Relaxed structures from a DFT study of the reaction RhF6* + H* → RhF5* + HF* on Si-terminated MnP-type RhSi(011) (axes b < a < c) precovered with 12.6 H per nm²

They can include metastable forms and reference structures, such as a clean host or a free molecule. Learned potentials proposed many of the starting structures, and made any amorphous part.

A slab (H20Rh48Si48), relaxed in rev-vdW-DF2 with the first 48 atoms held:
116
Lattice="13.2151 0 0 -5.5688 11.9845 0 0 0 25" pbc="T T F"
Si 12.645 1.027 6
Si 5.431 1.414 6
Si 7.949 4.023 6
Si 0.735 4.41 6
Si 3.253 7.019 6
Si 9.255 7.406 6
Si -1.443 10.016 6
Si 4.559 10.403 6
Rh 10.353 0.718 6.726
Rh 1.421 2.201 6.726
Rh 5.657 3.714 6.726
Rh 9.94 5.197 6.726
Rh 0.961 6.71 6.726
Rh 5.244 8.194 6.726
Rh -3.735 9.707 6.726
Rh 0.548 11.19 6.726
Rh 3.475 0.243 6.992
Rh 7.711 1.756 6.992
Rh -1.221 3.239 6.992
Rh 3.015 4.752 6.992
Rh 7.298 6.235 6.992
Rh -1.681 7.748 6.992
Rh 2.602 9.231 6.992
Rh 6.838 10.744 6.992
Si 3.701 2.543 7.718
Si 9.702 2.93 7.718
Si -0.995 5.539 7.718
Si 5.006 5.926 7.718
Si 7.524 8.535 7.718
Si 0.31 8.922 7.718
Si 2.828 11.531 7.718
Si -4.386 11.918 7.718
Si 0.161 2.173 8.795
Si 6.162 2.559 8.795
Si 8.68 5.169 8.795
Si 1.466 5.556 8.795
Si 3.984 8.165 8.795
Si -3.23 8.552 8.795
Si -0.712 11.161 8.795
Si 5.289 11.548 8.795
Rh 6.848 0.35 9.521
Rh 11.084 1.863 9.521
Rh 2.152 3.346 9.521
Rh 6.388 4.859 9.521
Rh -2.544 6.343 9.521
Rh 1.692 7.856 9.521
Rh 5.975 9.339 9.521
Rh -3.004 10.852 9.521
Rh 4.219 1.376 9.731
Rh -0.473 4.388 9.717
Rh 8.442 2.942 9.795
Rh 3.751 5.926 9.789
Rh 8.056 7.408 9.837
Rh -0.949 8.913 9.799
Rh 3.356 10.384 9.774
Rh 7.562 11.914 9.766
Si 9.106 0.731 10.427
Si 1.948 1.096 10.41
Si 10.48 4.06 10.425
Si 4.407 3.695 10.46
Si -0.282 6.678 10.462
Si 5.778 7.065 10.464
Si 8.237 9.719 10.483
Si 1.076 10.077 10.459
Si 5.59 0.335 11.644
Si 0.892 3.348 11.633
Si 9.401 6.321 11.55
Si 2.228 6.713 11.635
Si 4.705 9.288 11.631
Si 11.535 0.71 11.668
Si 6.851 3.754 11.671
Si -2.531 9.702 11.652
Rh 3.263 0.049 12.236
Rh 11.785 3.065 12.167
Rh 7.568 1.526 12.266
Rh 2.844 4.492 12.318
Rh 2.401 9.026 12.341
Rh 6.712 10.476 12.297
Rh 0.563 1.043 12.358
Rh 4.912 2.547 12.398
Rh 9.141 4.036 12.415
Rh 7.122 6.021 12.386
Rh -1.856 7.457 12.389
Rh -0.286 10.021 12.443
Rh 4.008 11.454 12.396
Rh 0.233 5.577 12.483
Rh 4.445 6.973 12.453
Rh 8.727 8.514 12.604
Si 0.433 7.857 13.034
Si -2.058 5.165 13.051
Si 9.812 1.828 13.25
Si 2.613 2.215 13.254
Si -4.284 10.972 13.338
Si 1.786 11.239 13.314
Si 5.056 4.821 13.37
Si 6.339 8.287 13.35
H 7.952 7.133 13.485
H -3.097 7.833 13.541
H 3.518 0.009 13.797
H 0.3 1.609 13.841
H 7.247 1.754 13.805
H 2.455 4.712 13.841
H 7.028 5.379 13.844
H 9.637 4.623 13.925
H 2.602 8.918 13.915
H 6.545 10.715 13.852
H -0.294 10.384 14.001
H 4.244 11.522 13.979
H 4.295 7.057 14.051
H 8.854 8.998 14.114
H 10.068 1.786 14.726
H 2.495 2.248 14.747
H 5.219 4.594 14.844
H 6.22 8.376 14.834
H -4.113 10.952 14.827
H 1.602 11.377 14.789
